{"formula": "Y on Ru's site in amorphous Ru50Zr50", "case": "mean over sites", "xc": "RPBE on r2SCAN geometries", "remark": "the same calculation in r2SCAN missed its lab check; a learned potential made the glass; some hops differ from the host atom's; only 1 site gave a value; sites were chosen for an easy hop of the host's atom", "ΔQ relative to Ru self-diffusion (ΔE_m − E_b, vacancy mechanism, E_b > 0 for attraction) [eV]": -0.91}
{"formula": "In on Ru's site in amorphous Ru50Zr50", "case": "mean over sites", "xc": "PBEsol on r2SCAN geometries", "remark": "the same calculation in r2SCAN missed its lab check; a learned potential made the glass; some hops differ from the host atom's; sites were chosen for an easy hop of the host's atom", "ΔQ relative to Ru self-diffusion (ΔE_m − E_b, vacancy mechanism, E_b > 0 for attraction) [eV]": -0.21}
{"formula": "substitutional Hf on the Ru site in amorphous Ru50Ti50", "case": "unweighted average over sites", "xc": "PBEsol on r2SCAN geometries", "remark": "the same calculation in r2SCAN missed its lab check; a learned potential made the glass; some hops end in hardly any well; only 2 sites gave a value; sites were chosen for an easy hop of the host's atom", "ΔQ relative to Ru self-diffusion (ΔE_m − E_b, vacancy mechanism, E_b > 0 for attraction) [eV]": -0.20}